Simulation summary

When the reaction O-SiH3* + H2O2 → O-SiH2(OOH)* + H2 (co-reactant's ligand exchange; following O-H* + SiH3(NiPr2) → O-SiH3* + HNiPr2; the grafted Si is bonded to one O of the surface) on α-cristobalite SiO2(101) with 4.9 single Si-OH groups per nm² (1.63 nm² surface cell) is calculated with transition-state theory on rev-vdW-DF2//r2SCAN+rVV10 (remark: r2SCAN+rVV10 missed its lab check on barriers; a lower path may exist), the log10 of the rate of crossing the barrier in s⁻¹ (from the gas at 1 Torr, per free site, 100 °C) is -6.6, the log10 of the rate of crossing the barrier in s⁻¹ (from the gas at 1 Torr, per free site, 200 °C) is -5.3, the log10 of the rate of crossing the barrier in s⁻¹ (from the gas at 1 Torr, per free site, 300 °C) is -4.4, the log10 of the rate of crossing the barrier in s⁻¹ (from the gas at 1 Torr, per free site, 400 °C) is -3.8, the log10 of the rate constant of crossing the barrier in s⁻¹ (from the adsorbed state, 100 °C) is -3.5 and the log10 of the rate constant of crossing the barrier in s⁻¹ (from the adsorbed state, 200 °C) is -0.5.
When the reaction SiH3CH3(g) → SiH2CH3* + H* (dissociative adsorption; SiH2CH3 goes to the Ge atom and H to the Si atom) at two neighbouring rebonded atoms at a step's foot (bare Si and bare Ge) on otherwise H-saturated Si(001)(2×1) containing rebonded SB steps (4.73 nm² surface cell) is calculated with transition-state theory on rev-vdW-DF2//r2SCAN+rVV10 (remark: r2SCAN+rVV10 missed its lab check on barriers), the log10 of the rate of crossing the barrier in s⁻¹ (from the gas at 1 Torr, per free site, 600 °C) is 4.5, the log10 of the rate of crossing the barrier in s⁻¹ (from the gas at 1 Torr, per free site, 800 °C) is 4.1, the log10 of the rate of crossing the barrier in s⁻¹ (from the gas at 1 Torr, per free site, 1000 °C) is 3.9, the log10 of the rate constant of crossing the barrier in s⁻¹ (from the adsorbed state, 400 °C) is 10.6, the log10 of the rate constant of crossing the barrier in s⁻¹ (from the adsorbed state, 600 °C) is 11.0 and the log10 of the rate constant of crossing the barrier in s⁻¹ (from the adsorbed state, 800 °C) is 11.2.
We ran PBEsol + harmonic transition-state theory on rescaled r2SCAN geometries and vibrations on H interstitial migration in tetragonal titanium aluminide (TiAl) [P4/mmm, tetragonal] (quantum tunneling not included, direction of highest diffusivity, lying in the (001) plane, H2 pressure of 1 bar, extrapolated from the dilute limit neglecting compound formation) (remark: not checked against measurements; run without spin, though r2SCAN would give the crystal moments) and found that its log10 of the permeability in atoms/(m s) (800 °C) is 17.6.
We ran r2SCAN+rVV10 on Rh 3-atom cluster supported on TiN(111) with a complete O layer occupying the next layer of N sites (lowest-energy 2D structure, lying flat) (remark: an idealized termination) and found that its shortest Rh-Rh distance within the cluster is 2.44 Å, its shortest distance to a surface O atom is 1.95 Å, its net Bader charge on the cluster is 0.71 e, its net Hirshfeld spin moment on the cluster is 1.0 μB and its adhesion energy against the free cluster frozen in this shape (positive if bound) is 3.05 eV.
We ran rev-vdW-DF2 on CH3CH2CHC/MoSi2(10-11) (hexagonal phase, Si termination) and found that its shortest bond from adsorbate C to surface Si is 1.91 Å, its shortest bond from adsorbate C to surface Mo is 2.25 Å and its longest C-C bond length within the adsorbate is 1.54 Å.
We ran r2SCAN+rVV10//rev-vdW-DF2 on atomic H adsorbed on Ni/Si-terminated NiSi(111) precovered with 0.6 iPr-dad per nm² (1.54 nm² cell, iPr-dad: 1,4-diisopropyl-1,4-diazabutadiene) (remark: the same calculation in rev-vdW-DF2 missed its lab check on clean surfaces) and found that its formation energy (against H2(g)) is -0.76 eV.
We ran HISS on substitutional Rh on the Al site (Rh_{Al}) in alpha-alumina [R-3c, rhombohedral] (net spin moment: 1 μB for charge -3, 0 μB for charge -4) (remark: one charge is never the lowest (negative U); an unsure charge correction) and found that its mass-weighted displacement ΔQ between the charge states (-3/-4) is 4.99 amu^½ Å and its largest displacement of an atom between the charge states (-3/-4) is 0.43 Å.
When gaseous CClBr2 (name: dibromochloromethyl radical) is calculated with ωB97X-D3(BJ), the zero-point energy is 0.173 eV.
We ran ωB97M-V//r2SCAN+rVV10 on the ligand transfer F* + Al(C2H5)3 → C2H5* + AlF(C2H5)2, which hands C2H5 to a top Ga atom (originally bonded to 3 F and 2 O) on fluorinated β-Ga2O3 (010) surface with an F coverage of 11.6 nm⁻² (1.37 nm² surface cell) (remark: not checked against measurements; the surface is metastable, as it has a lower form) and found that its reaction energy (from the separated reactants to the separated products) is -1.20 eV, its reaction energy (from the separated reactants to the adsorbed products, before desorption) is -3.08 eV and its desorption energy of the gaseous product is 1.88 eV.
When a Ga dangling bond (backed by three N) near the interface of SiO2 on the polar faces of GaN (0.7 Å into the GaN from interface 1, the Ga face, (0001), of GaN against SiO2, total charge 0, reaction: among the atoms of Ga• + HF, a step that breaks Ga-O, Ga-F, Ga-O and O-H and forms Ga-F and H-H) is calculated with DFT (r2SCAN) (remark: one path at one site in one model; may include a change elsewhere in the stack; not checked against measurements), the energy of the final state relative to the neutral dangling bond alone and HF in the gas is -0.87 eV and the reaction energy from separated reactants to separated products is 0.53 eV.
When the gas-phase reaction WOCl4 → WCl4 + O is calculated with ωB97M(2)//PBE0-D3(BJ) (remark: not checked against measurements), the reaction enthalpy at 298 K is 608.1 kJ/mol.
We ran DFT (r2SCAN) on Al_Nb in a-Ni60Nb40 (sample mean, one value per site) (remark: a learned potential made the glass) and found that its Bader charge of Al is 1.06 e, its Bader volume of Al is 10.4 Å³, its magnetic moment of Al is 0.0 μB and its distance from Al to its nearest atom is 2.53 Å.